Calculated properties

Task: estimate the HSE06 result for a neutral Sn-site vacancy (next to 3 Ge and 1 Sn) in Sn₂SiGe₃ in P1, #1 (24-atom supercell, referenced to the pure elements) (remark: doubtful: it includes the strain energy of another functional's geometry).
Answer: defect formation energy 2.30 eV